We ran AM05 on WMnO₄ (space group Cmmm) (remark: doubtful: it includes the strain energy of another functional's geometry) and found that its formation energy is -1.90 eV per atom. In the lab, WMnO4 (monoclinic, P2/c) shows a formation enthalpy of -1305 kJ/mol (298 K).
We ran hybrid DFT (HSE06) on BiSb₃Se₄Te₂ (space group R3m) (remark: doubtful: it includes the strain energy of another functional's geometry) and found that its formation energy is -0.19 eV per atom.
When Ba₂Al₇Ge (space group P-4m2) is calculated with DFT (PBEsol), the formation energy is -0.27 eV per atom.
When ordered Ag₂ZnSiSe₂.₅S₁.₅ (space group P1) is calculated with DFT (PBEsol), the formation energy is -0.42 eV per atom.
When Zr2Si (space group P63/mmc) is calculated with vdW-DF3-opt2, the formation energy is -0.63 eV per atom. In experiments on Zr2Si (CuAl2 type, I4/mcm), the formation enthalpy is -50 kcal/mol (298 K).
We ran MS2 on Co₃PtSi₄ (space group R3) (remark: doubtful: it includes the strain energy of another functional's geometry) and found that its formation energy is -0.36 eV per atom.
When TiMo₃Se₂Te₆ (space group P3m1) is calculated with r2SCAN+rVV10, the formation energy is -0.51 eV per atom.
When Mg2Zr2Cd (space group I4/mmm) is calculated with WC, the formation energy is -0.07 eV per atom.